First-principles data

Calculations on Hf3TaFe4 [P4/mmm] with PBEsol+DMFT yield a theoretical band gap of 0.0 eV.